Computed values

We ran PET-OMat-S (machine-learned potential) on SrMgAl4 in P6/mmm and found that its formation energy from the elements is -0.14 eV atom⁻¹. We ran HSEsol on a neutral O vacancy in Rb4IrO4 in I4/m (36-atom cell) (remark: not the ground state; doubtful) and found that its theoretical maximum gap around the Fermi energy is 0.547 eV. When PtAuCuIn in I-4m2 is calculated with DFT (PBEsol) (remark: without LO-TO splitting), the maximum zone-center phonon frequency (no LO-TO splitting) is 179 cm^-1. We ran DFT (r2SCAN) on a neutral Zn vacancy defect (VZn) (site 2 of 2) in Cd5Zn2S7 in Cm (28 atoms per supercell) (remark: doubtful: the moment doesn't fit the electron count, so bands are partly filled on this k-mesh) and found that its total magnetization of the cell is 1.143 Bohr magnetons and its largest local spin magnetic moment μ_spin is 0.308 Bohr magnetons. We ran DFT (r2SCAN) on the XA-type Mn2FeAl(110) surface (6.0 Å slab) (remark: doubtful) and found that its E_surf is 1.65 J m⁻². We ran HSE12 on the NaC(010) surface in Immm (10.8 Å slab) and found that its theoretical smallest direct gap is 4.964 eV. When a neutral Pd vacancy defect (VPd) (14-fold site) in Y2Pd6B in P4/mmm (36 atoms per supercell) is calculated with DFT (r2SCAN), the average nearest-neighbor outward relaxation at the defect site is -1.261 angstrom and the largest displacement of a host atom is 1.261 angstrom. We ran DFT (r2SCAN) on the CoNiCu2(11-20) surface in P-6m2 (6.2 Å slab) and found that its density of states within about 0.2 eV of the Fermi energy is 0.742 states/eV per atom, its DOS spin polarization near EF is -58.77 % and its largest local spin magnetic moment μ_spin is 2.101 Bohr magnetons. We ran r2SCAN+rVV10 on neutral Xe at an interstitial site (Xe_i) in α-Bi2SeO5 in Aem2 (supercell size: 32 atoms, reference: pure elements) (remark: doubtful: it includes the strain energy of another functional's geometry) and found that its formation energy E_f is 3.59 eV. We ran HISS on the LiRaAgAs2(100) surface in I-4m2 (9.2 Å slab) (remark: doubtful) and found that its theoretical smallest direct gap is 0.374 eV. When K incorporated on the Ca sublattice (KCa) in Ca4Bi6O13 in Pm (1 out of 8) is calculated with hybrid DFT (HSE06), the substitutional energy is 4.66 eV. When the YTiF6(001) surface in Fm-3m (8.2 Å slab) is calculated with DFT (PBEsol), the electron affinity (EA) is 3.58 eV. We ran RS-DDH on 2H-MoTe2 in P63/mmc and found that its theoretical maximum gap around the Fermi energy is 1.059 eV and its theoretical E_LUMO − E_HOMO is 1.059 eV. As measured, it has a band gap of 1.0 eV (2H). When a neutral native Li interstitial (Li_i) in Li2BaMnV2O8 in P-3 (42 atoms per supercell) is calculated with hybrid DFT (HSE06), the theoretical maximum gap around the Fermi energy is 2.299 eV, the theoretical E_LUMO − E_HOMO is 2.299 eV, the total magnetization of the cell is 16 Bohr magnetons and the largest local spin magnetic moment μ_spin is 4.404 Bohr magnetons. When Y incorporated on the Zr sublattice (YZr) in C15 ZrCo2 in Fd-3m (1 out of 8) is calculated with PET-OMAD-S (machine-learned potential), the substitutional energy is 0.66 eV. We ran DD-RSH-CAM on YSc2InN4 in Cmmm and found that its theoretical maximum gap around the Fermi energy is 2.079 eV and its theoretical E_LUMO − E_HOMO is 2.079 eV. When Sc6Si2C in Fm-3m is calculated with DFT (PBEsol), the formation energy from the elements is -0.58 eV atom⁻¹. When VTaNbC3 in P3m1 is calculated with r2SCAN+SOC, the density of states within about 0.4 eV of the Fermi energy is 0.402 states/eV per atom. When V2SnO6 in Cm is calculated with hybrid DFT (HSE06), the largest local spin magnetic moment μ_spin is 0.854 Bohr magnetons. We ran vdW-DF2 on GdVO4 in I4_1/amd and found that its largest local spin magnetic moment μ_spin is 6.758 Bohr magnetons. When the NbRu6Al5(001) surface in Immm (6.4 Å slab) is calculated with DFT (r2SCAN), the work function Φ is 4.67 eV. When the perovskite LuGaO3(001) surface (10.3 Å slab) is calculated with DFT (PBEsol), the E_surf is 1.54 J m⁻². We ran hybrid DFT (HSE06) on the BaV2CoO8(10-10) surface in P-3 (13.4 Å slab) and found that its largest local spin magnetic moment μ_spin is 1.024 Bohr magnetons. We ran r2SCAN+D3(BJ) on Sc2IrBiO8 in Cmmm (remark: not the ground state) and found that its theoretical maximum gap around the Fermi energy is 0.372 eV and its theoretical E_LUMO − E_HOMO is 0.372 eV. We ran DFT (r2SCAN) on the (001) surface of NaBH4 in P42/nmc (11.6 Å film) and found that its electron affinity (EA) is 0.50 eV. We ran hybrid DFT (HSE06) on the (11-20) surface of CrNbCN in R3m (9.2 Å film) (remark: doubtful) and found that its work function Φ is 3.67 eV. When a (101) thin film of NbPd (film thickness ~9 Å, {111}-oriented with respect to the parent cubic axes, Mn in place of the outermost Nb) is calculated with DFT (PBEsol), the magnetic moment per atom is 1.02 Bohr magnetons per atom. We ran DFT (LDA) on the Co2Ga2Sn(0001) surface in P-3m1 (14.6 Å slab) (remark: doubtful: it includes the strain energy of another functional's geometry) and found that its E_surf is 1.73 J m⁻². We ran hybrid DFT (HSE06) on the TlFeBr3(001) surface in Pnma (15.1 Å slab) and found that its largest local spin magnetic moment μ_spin is 3.684 Bohr magnetons. We ran TASK on CsKTl2Se4 in I422 and found that its reciprocal of the direction-averaged inverse hole effective mass is 0.884 m_0. When In incorporated on the Zn sublattice (InZn) in Mg5ZnGa2 in P6_3/mmc (1 out of 6) is calculated with WC (remark: doubtful: it includes the strain energy of another functional's geometry), the substitutional energy is 0.31 eV. We ran PET-OMat-S (machine-learned potential) on Zr2RhAu6 in C2/m and found that its lowest ω_opt(Γ) (< 0 if imaginary) is 57.02 cm^-1.